Computed values

cubic AlIn3As4 (#215), hydrogen in an interstitial position, ordered alloy, elemental reference states for all atomic chemical potentials by HSE06 (remark: a lower state may be missing; not checked against measurements) => formation energy with Fermi level in mid gap 0.92 eV, most stable charge with Fermi level in mid gap 1 e, formation energy with Fermi level at valence band top (charge +1) 0.41 eV, formation energy with Fermi level at valence band top (charge -1) 2.23 eV
ceria (CeO2) (Fm-3m), Mo on Ce's site, with the pure elements as reservoirs by r2SCAN with HSE06 band edges (remark: not checked against measurements) => formation energy with Fermi level in mid gap 4.21 eV, most stable charge with Fermi level in mid gap 2 e
tetragonal GeSi3 (#115), arsenic substitutional on germanium, ordered alloy, elemental reference states for all atomic chemical potentials by rev-vdW-DF2 with HSE06 band edges (remark: not checked against measurements) => formation energy with Fermi level in mid gap 0.12 eV, most stable charge with Fermi level in mid gap 1 e
zinc-blende GeSi (#216), chromium in an interstitial position, atoms exchanged with reservoirs of the pure elements by rev-vdW-DF2 with HSE06 band edges (remark: a lower state may be missing; not checked against measurements) => formation energy with Fermi level in mid gap 2.39 eV, most stable charge with Fermi level in mid gap 1 e